DFT results

| Compound | Symmetry | System | Theory | Remark | Result |
|---|---|---|---|---|---|
| perovskite mercury titanate | R-3c, No. 167 | under uniaxial strain of -2% in the [1-100] direction | GGA-PBEsol | - | harmonic average of the effective mass of holes over crystal directions 3.430 m_0; elastic strain energy 3.407 meV per atom; longitudinal stress in uniaxial tension (+) or compression (−) -4.644 GPa |
| lead metaniobate | R3, No. 146 | +1% (0001) biaxial strain | GGA-PBE | - | harmonic average of the effective mass of holes over crystal directions 2.158 m_0 |
| InGaAl2N4 | P3m1 | +0.5% uniaxial strain along [1-100] | GGA-PBEsol | - | harmonic average of the effective mass of holes over crystal directions 0.689 m_0; elastic strain energy 0.210 meV per atom; longitudinal stress in uniaxial tension (+) or compression (−) 1.237 GPa |
| BiLiBr4 | - | two-dimensional (2D) nanosheet, in-plane ε_xx = ε_yy = -0.5% | GGA-PBEsol | doubtful | harmonic average of the effective mass of holes over crystal directions 1.085 m_0 |
| NbCs3O8 | I-42m, No. 121 | - | r2SCAN+D3(BJ) | doubtful | harmonic average of the effective mass of holes over crystal directions 5.311 m_0 |
| SnTi2Sr3O9 | P4/mmm, No. 123 | uniaxial ε_[100] = +2.4%, ε_⊥ = 0 | GGA-PBE | doubtful | harmonic average of the effective mass of holes over crystal directions 1.216 m_0 |
| Sn2PbBaO6 | P4/mmm, No. 123 | - | PBEsol+U | doubtful | harmonic average of the effective mass of holes over crystal directions 1.504 m_0 |
| ilmenite nickel titanium oxide | R-3, No. 148 | under uniaxial strain of +2.4% in the [1-100] direction | GGA-PBE | doubtful | harmonic average of the effective mass of holes over crystal directions 1.774 m_0 |